Calculated properties

Compound; Symmetry; Case; Theory; Remark; Result
As2 Ga3 P1; P3m1, no. 156; -; r2SCAN; -; theoretical E_g (direct) 1.301 eV
B1 Ir3 Na1; P6/mmm, no. 191; -; PET-OMAD-S (machine-learned potential); -; "polycrystalline shear modulus in the Voigt-Reuss-Hill approximation 38.02 GPa; VRH-averaged elastic modulus E 107.6 GPa; c11 306.7 GPa; c12 142.1 GPa; c13 144.7 GPa; c33 456.7 GPa"
ZrNbMo2N4; Pmm2; -; r2SCAN; -; theoretical E_gap 0.00 eV
CaCdBr2; R-3m; -; r2SCAN+rVV10+SOC; -; directionally averaged hole effective mass (harmonic mean) 0.828 m_0
Ba2 Ge2 Rh1 Ru1; P4̄m2, no. 115; uniaxial [100] strain of -0.5%; PBEsol+DMFT; -; theoretical E_gap 0.00 eV
stannite-type Cu₂ZnGeS₄; -; -; HSE06; -; volume 18.9 Å3/atom
ScTiCo4; F-43m; -; PBEsol; -; compression modulus 204 GPa
Ta3Mn3Ir3Al2Tl; Imm2; -0.75% biaxial strain in the (001) plane; PET-OMat-S (machine-learned potential); -; "strain energy 1.932 meV/atom; mean in-plane stress (negative in compression) -2.727 GPa"
C1 N1 Nb2 Ta2; Pm, no. 6; using the Ta₂V₂CN cell parameters; r2SCAN; -; "electron-phonon coupling strength λ 0.374; average distance an electron travels between collisions at 300 K 9.673 nm"
C2 Ge1 La2 Pb2 Si1 W4; I4mm, no. 107; -; PBEsol; -; compression modulus 138 GPa
Ir2 La2 Ni1; Immm, no. 71; -; r2SCAN; -; formation energy from the elements -0.62 eV atom⁻¹
As1 Ba4 Bi1 Hg2 Sb2; Pm, no. 6; -; HSE06; -; theoretical E_g (direct) 0.363 eV
ZrScRh10; C2/m; -; r2SCAN; -; volume 14.6 Å3/atom
Au2 Y1 Zn3; P6/mmm, no. 191; -; SevenNet-l3i5 (machine-learned potential); -; volume 18.7 Å3/atom
Cs3 F2 I1; P3̄m1, no. 164; -; HSEsol; -; theoretical E_g (direct) 4.188 eV
Hf1 N2 O1 Ti1; I4mm, no. 107; (110) in-plane biaxial strain of -0.8%; BLYP+U; -; volume 16.3 Å3/atom
Hf2 N4 Ti1 Zr1; Pmm2, no. 25; -; optB88-vdW; doubtful: it includes the strain energy of another functional's geometry; formation energy from the elements -2.04 eV atom⁻¹
ordered Sc₀.₂₅Al₀.₇₅N; Amm2, no. 38; (010) in-plane biaxial strain of -1%; r2SCAN; without LO-TO splitting; highest Γ-point phonon frequency 750 cm⁻¹
Mg1 S3 Te1 Zn3; P3m1, no. 156; -; r2SCAN; -; formation energy from the elements -0.91 eV atom⁻¹
TiZrGe; I4/mmm; -; PBEsol; -; "average DOS within approximately ±0.2 eV of the Fermi level 0.630 states/eV per atom; polycrystalline shear modulus in the Voigt-Reuss-Hill approximation 52.47 GPa; VRH-averaged elastic modulus E 137.9 GPa; c11 160.1 GPa; c12 126.0 GPa; c13 67.92 GPa"
Ba2 Li1 O3; Immm, no. 71; -; MACE-MPA-0 (machine-learned potential); -; lowest zone-center optical phonon frequency (negative if imaginary) 62.00 cm⁻¹
Mg2Zn3Se3TeS; Cm; -; HSE06; -; theoretical E_gap 2.14 eV
MnRu2Ga; R-3m; -; r2SCAN; -; theoretical E_gap 0.00 eV
Ga1 Li1 S1 Se1; I2₁2₁2₁, no. 24; -; HSEsol; -; theoretical E_g (direct) 3.688 eV